Simulation summary

HSE03 predicts that As2GaSe3Y6 (space group C2/m) has an electronic DOS in a window of about ±0.4 eV centered on the Fermi energy of 0.256 states/eV per atom. N12-SX predicts that AsCdCs2H(100) surface (space group P21/m) (film thickness 7.2 Å) has a theoretical lowest direct band-gap energy E_dir of 1.322 eV. MS-PBEl gives V_Be (q = 0) (10-fold site) in Be12Nb (space group I4/mmm) (52-atom host supercell) an electronic DOS in a window of about ±0.4 eV centered on the Fermi energy of 0.207 states/eV per atom. MACE-MPA-0 (machine-learned potential) predicts that Mg2RhSi (space group P63/mmc) has an enthalpy of formation of -0.54 eV per atom. DFT (LDA) gives V_P (q = 0) (site 5 of 5) in Al4AsIn2P5 (space group P3m1) (48-atom host supercell) (remark: doubtful: the moment doesn't fit the electron count, so bands are partly filled on this k-mesh) a net spin magnetic moment per cell of 0.556 μ_B and a maximum site-projected spin moment of 0.036 μ_B. DFT-PBEsol predicts that CuTiW (space group P4/nmm) has an electronic DOS in a window of about ±0.2 eV centered on the Fermi energy of 0.510 states/eV per atom, a GH of 92.12 GPa, a VRH-averaged elastic modulus E of 239.2 GPa, a C11 of 320.1 GPa, a C12 of 151.1 GPa and a C13 of 130.1 GPa. DFT (r2SCAN) predicts that the (11-20) surface of CoAg2Al2 (space group R3m) (7.0 Å film) has a mean nearest-neighbour (NN) spacing of 2.583 angstrom, a film thickness measured between the outermost atomic centers of 5.929 angstrom and a separation of the closest pair of atoms of 2.279 angstrom. DFT-PBEsol gives Br3CdTl(010) surface (space group Pnma) (film thickness 8.2 Å) (remark: doubtful: a label or description may not fit the structure that was computed) a film thickness measured between the outermost atomic centers of 8.903 angstrom. HISS predicts that a thin film exposing the (001) face of Au4Cu2Zn3 (~12 Å thick, indexed on the ordered crystal's axes, outermost Au replaced by Ag) has an electronic DOS in a window of about ±0.2 eV centered on the Fermi energy of 0.220 states/eV per atom. hybrid DFT (HSE06) predicts that Rh2V3 (space group I4/mmm) has an electronic DOS in a window of about ±0.2 eV centered on the Fermi energy of 0.763 states/eV per atom. DFT (r2SCAN) gives the (010) surface of HfZrCoSi2 (space group C2/m) (5.8 Å film) a surface formation energy of 2.61 J/m². DFT (r2SCAN) gives the (100) surface of IrPd3 (space group I4/mmm) (7.8 Å film) a mean nearest-neighbour (NN) spacing of 2.651 angstrom, a film thickness measured between the outermost atomic centers of 5.872 angstrom and a separation of the closest pair of atoms of 2.602 angstrom. DFT-PBEsol predicts that the (010) surface of TlF3 (space group Pnma) (3.5 Å film) has an IP of 9.65 eV. SOGGA gives RhRuSnZn (space group F-43m) a theoretical band gap Eg of 0.00 eV. DFT (r2SCAN) predicts that ordered Hf0.5Zr0.5Ir2Zn (space group P4/mmm) has a length of lattice vector a of 4.448 angstrom and a unit-cell parameter c of 6.276 angstrom. AM05 gives Co11Cu3FeNi3 (space group P3) (dopants on mutually distant sites) an electronic DOS in a window of about ±0.4 eV centered on the Fermi energy of 0.999 states/eV per atom, a spin polarization near the Fermi level of -58.14 %, a net spin magnetic moment per cell of 44.3 μ_B and a maximum site-projected spin moment of 2.474 μ_B. DFT-PBEsol predicts that F_i (q = 0) in AlMgO4Sc (space group Imma) (28-atom supercell, elemental reference states) has a formation energy E_f of 0.93 eV. LDA (VWN) predicts that a (001) film of CeTeCl (about 8 Å thick, with Se for the outermost Te) has an electronic DOS in a window of about ±0.2 eV centered on the Fermi energy of 3.969 states/eV per atom, a spin polarization near the Fermi level of 99.97 % and a maximum site-projected spin moment of 1.016 μ_B. DFT-PBEsol predicts that Se substituting for P (site 1 of 3) in Al2B6N5P3 (space group P3m1) (8.33% Se) (remark: doubtful) has a net spin magnetic moment per cell of 0.102 μ_B and a maximum site-projected spin moment of 0.001 μ_B. LAK gives V_S (q = 0) (site 1 of 2) in K2PdS2 (space group Cmc21) (30-atom supercell, elemental reference states) (remark: doubtful: it includes the strain energy of another functional's geometry) a formation energy E_f of 2.63 eV. DFT-PBEsol gives LiLuS2 (space group I41/amd) a cell volume per atom of 18.8 Å3/atom. LDA+SOC predicts that ClSbTe (space group P3m1) has a conduction-band effective mass of 0.15 mₑ. hybrid DFT (HSE06) gives Pb substituting for Ga in Li2InGaS4 (space group I-4) (1 in 4) (remark: doubtful) a theoretical widest band gap in the vicinity of the Fermi level of 1.245 eV, a net spin magnetic moment per cell of 0.500 μ_B and a maximum site-projected spin moment of 0.080 μ_B. MS-PBEl predicts that Br_O (2-fold site) in wolframite-type InO4V (1 out of 16) has a net spin magnetic moment per cell of 0.999 μ_B and a maximum site-projected spin moment of 0.949 μ_B.